DFT results

According to GGA-PBE, Mg2ZnO3 (C2/m) (-0.75% biaxial strain in the (001) plane) has an electron band mass of 0.29 m₀.